Computed values

* Ge4SSeTe2 (space group P2_1/m): rev-vdW-DF2 average electron effective mass 0.18 mₑ
* Se2S (space group C2): PBE+D3(BJ) average electron effective mass 0.20 mₑ
* boron nitride (space group Fmm2), ultrathin sheet, thickness of 5 layers: LDA (remark: doubtful) average electron effective mass 0.53 mₑ
* GeSnSiN4 (space group Pm): PBE average electron effective mass 0.29 mₑ
* 3R-tungsten disulfide (space group R3m), ultrathin sheet, layer number N = 1: PBE+D3(BJ) average electron effective mass 0.31 mₑ
* ScInGa2Al4O12 (space group P1): PBEsol average electron effective mass 0.34 mₑ
* In9Al2GaN12 (space group P31m): LDA (remark: doubtful: the gap is so narrow that the bands may be inverted) average electron effective mass 0.05 mₑ
* InGaS2 (space group R3m), ultrathin sheet, thickness of 3 layers: SCAN average electron effective mass 0.23 mₑ